DFT results

We ran rev-vdW-DF2//r2SCAN+rVV10 on BCl3 on clean Si(100)-p(2×2) with buckled dimers (coverage 0.85 per nm², reacted: split into BCl2 (on Si) and Cl (on Si), 1 B-Cl bond opened) (remark: the same calculation in r2SCAN+rVV10 missed its lab check; other products may be lower) and found that its energy change on reactive adsorption of the gas-phase molecule (negative if exothermic) is -2.17 eV.
We ran ωB97M-V//r2SCAN+rVV10 on O3 adsorbed on α-cristobalite SiO2(101) with 4.9 Si-CH3 per nm² (coverage 0.61 per nm², reacted: CH3O3 (with CH3 from the surface, on Si)) (remark: not checked against measurements; other products may be lower) and found that its energy change on reactive adsorption of the gas-phase molecule (negative if exothermic) is -3.21 eV.
When SF4 adsorbed on hydroxylated monoclinic HfO2(-111), with 2.3 terminal OH and 2.3 bridging OH per nm² (coverage 0.76 per nm², reacted: split into SF3 (on O) and F (on Hf), 1 S-F bond opened) is calculated with HSE06-D3//r2SCAN+rVV10 (remark: not checked against measurements; other products may be lower), the energy change on reactive adsorption of the gas-phase molecule (negative if exothermic) is -1.54 eV.